Simulation summary

- Ag2SiF8 (space group C2/m): r²SCAN mean electron effective mass 4.90 m_e
- monoclinic potassium ferricyanide (K3Fe(CN)6) (space group P21/c, No. 14): HSE theoretical band gap 3.20 eV
- BaPtIrO6 (space group P312): r²SCAN mean electron effective mass 7.40 m_e
- orthorhombic Sr5Ca2Sn3N2 (space group Cmmm, No. 65): r²SCAN shear modulus 34.0 GPa, Young's modulus 80.7 GPa, Poisson ratio 0.19, density 4.53 g/cm³, hydrostatic bulk modulus 42.5 GPa, universal anisotropy index 0.20
- HfV2O6 (space group Cm): r2SCAN+U distance to the next valence band of its spin 0.34 eV
- tetragonal HfFe2Al5 (space group I4/mmm, No. 139): r²SCAN field gradient Vzz (Hf) 0.78 ×10²¹ V/m², field gradient's asymmetry (Hf) 0.00, quadrupole coupling size (Hf) 63.7 MHz, highest NQR line (Hf) 13.7 MHz, field gradient Vzz (Fe) -0.35 ×10²¹ V/m², field gradient's asymmetry (Fe) 0.00
- orthorhombic Rb5GeP3 (space group Pnma, No. 62): r2SCAN+rVV10 mean electron effective mass 1.20 m_e
- monoclinic RhCu5 (space group C2/m, No. 12): r²SCAN (remark: metallic, and in good metals electrons carry most of the heat) bulk over shear modulus 3.20, longitudinal sound speed 5.09 km/s, transverse sound speed 2.39 km/s, mean sound speed 2.69 km/s, Debye temperature 351 K, minimum lattice thermal conductivity 1.1 W/(m K)
- high-temperature monoclinic chromium triiodide: r2SCAN + SOC magnetic anisotropy constant 0.37 MJ/m³, magnetic anisotropy energy 0.32 meV per magnetic atom, magnetic anisotropy field 3.7 T, magnetic hardness parameter 2.70, bound on the energy product 13 kJ/m³, spin magnetisation 0.25 T; vs experimental value: CrI3 (P3112): magnetic anisotropy constant = 0.31 MJ/m³ (1.5 K, K1); CrI3 (phase not stated): saturation magnetisation = 0.269 T
- tetragonal VRhIrGa (space group I-4m2, No. 119): r²SCAN mean spins with what they induce (V) 0.91 μB
- orthorhombic NH4InI3 (space group Pmm2, No. 25): r2SCAN+rVV10 plasma frequency 2.93 eV, rms Fermi velocity 8.43 ×10⁵ m/s, resistivity times mean free path 50.4 ×10⁻¹⁶ Ω m², lowest plasma frequency 2.41 eV, highest plasma frequency 3.19 eV, resistivity times mean free path along best axis 42.6 ×10⁻¹⁶ Ω m²
- Y4Rh9Si5 (space group R-3m): r²SCAN nearest neighbours (Rh–Si) 2.39 Å, nearest neighbours (Y–Rh) 3.01 Å, nearest neighbours (Y–Si) 3.18 Å
- rhombohedral Rh3SnB (space group R-3m, No. 166): r²SCAN electrons per atom (filled shells, Rh 4d) 8.3, band centre from the Fermi level (filled shells, Rh 4d) -2.74 eV, electrons per atom (filled shells, Sn 5s) 1.4, band centre from the Fermi level (filled shells, Sn 5s) -7.74 eV, electrons per atom (filled shells, Sn 5p) 2.4, band centre from the Fermi level (filled shells, Sn 5p) -3.80 eV
- triclinic HgRuF6 (space group P-1, No. 2): r²SCAN Curie temperature 7.0 K, mean field temperature 10 K, Curie Weiss temperature 10 K, magnon bandwidth 4.9 meV, spin wave stiffness 11 meV Å², exchange stiffness 0.08 pJ/m
- orthorhombic BiBr2F (space group Immm, No. 71): r2SCAN+rVV10 mean Bader charge (Bi) 1.80 e, mean Bader charge (Br) -0.51 e, mean Bader charge (F) -0.77 e
- rhombohedral Sr2Ni2Cu (space group R-3m, No. 166): r2SCAN+rVV10 volume 25.8 Å³/atom
- orthorhombic Mg2Pd3Ag (space group Cmmm, No. 65): r²SCAN elastic constant (C11) 175 GPa, elastic constant (C12) 73.0 GPa, elastic constant (C13) 111 GPa, elastic constant (C22) 172 GPa, elastic constant (C23) 108 GPa, elastic constant (C33) 132 GPa
- rhombohedral MnAgAu4Al2 (space group R-3m, No. 166): r²SCAN states at the Fermi level 0.30 per eV per atom
- monoclinic TlGaP2S7 (space group C2, No. 5): HSE theoretical band gap 2.88 eV
- ZrNi4Cu (space group F-43m): r²SCAN interband ε2 (3 eV) 13, interband ε2 (5 eV) 9.8
- cubic Cm (space group Fm-3m, No. 225): r²SCAN mean Bader charge (Cm) 0.00 e
- Ru2SnSi (space group P4/mmm): r²SCAN states at the Fermi level per eV per atom of its element (Ru 4d) 0.35, states at the Fermi level per eV per atom of its element (Sn 5s) 0.073, states at the Fermi level per eV per atom of its element (Sn 5p) 0.13, states at the Fermi level per eV per atom of its element (Si 3p) 0.070
- tetragonal Au2Zn2Sb (space group I4/mmm, No. 139): r²SCAN mean Bader basin volume (Au) 22.1 Å³, mean Bader basin volume (Zn) 13.2 Å³, mean Bader basin volume (Sb) 23.4 Å³
- ScRuAl (space group I4mm): r²SCAN bulk modulus 136 GPa